DFT results

B on Si's site next to Mg on Si's site in 4H-SiC (space group P63mc) (4H polytype, charge 0, spin 3/2, on the quasi-cubic site of Si and the quasi-cubic site of Si, about C1 symmetry, nucleus: B with 4 C at 1.67 to 1.77 Å, part of the defect, 1.67 Å from the atom with the most spin) was studied in HSE06 (remark: the ground state is unsure; in a test radical the isotropic part was over 25% off the all-electron value), where its isotropic ¹¹B hyperfine coupling a equals -7.32 MHz and its axial ¹¹B hyperfine coupling b (A∥ = a + 2b) equals 0.68 MHz. The v_B-C_B complex in cubic boron nitride (space group No. 216) (charge +1, spin 3/2, about Cs symmetry, nucleus: B with 4 N at 1.53 to 1.58 Å, 1.53 Å from the atom with the most spin, mean of 4 alike) was studied in DD-PBE0 on HSE06 geometries, where its isotropic ¹¹B hyperfine coupling a equals -6.21 MHz, its axial ¹¹B hyperfine coupling b (A∥ = a + 2b) equals 1.07 MHz, its quadrupole coupling eQVzz/h of ¹¹B equals 0.27 MHz and its net spin on the atom (in its Voronoi cell) equals -0.004 electrons. Within HSE06, the Ti_Mg-B_Mg complex in magnesium monoxide (charge -1, spin 1, about Cs symmetry, nucleus: B with 1 O at 1.35 Å, 1 Ti at 2.17 Å and 2 Mg at 2.51 Å, part of the defect, 2.17 Å from the atom with the most spin) (remark: in a test radical the isotropic part was over 25% off the all-electron value) is found to have an isotropic ¹¹B hyperfine coupling a of 101 MHz and an axial ¹¹B hyperfine coupling b (A∥ = a + 2b) of 13.9 MHz. The B_Si-Al_Si complex in orthorhombic disilicon dinitride oxide (space group No. 36) (charge 0, spin 1, about C1 symmetry, nucleus: B with 1 O at 1.44 Å and 3 N at 1.54 to 1.66 Å, part of the defect, 1.58 Å from the atom with the most spin) was studied in PBEsol on HSE06 geometries, where its isotropic ¹¹B hyperfine coupling a equals -11.9 MHz, its axial ¹¹B hyperfine coupling b (A∥ = a + 2b) equals 0.66 MHz, its quadrupole coupling eQVzz/h of ¹¹B equals 0.63 MHz and its net spin on the atom (in its Voronoi cell) equals -0.014 electrons. Within r²SCAN on HSE06 geometries, the Zr_Al-B_Al complex in aluminium nitride (charge -1, spin 1, about Cs symmetry, nucleus: B with 3 N at 1.45 to 1.54 Å, part of the defect, 2.98 Å from the atom with the most spin) (remark: sensitive to the k-mesh; in a test radical the isotropic part was over 25% off the all-electron value) is found to have an isotropic ¹¹B hyperfine coupling a of 24.3 MHz and an axial ¹¹B hyperfine coupling b (A∥ = a + 2b) of 1.60 MHz.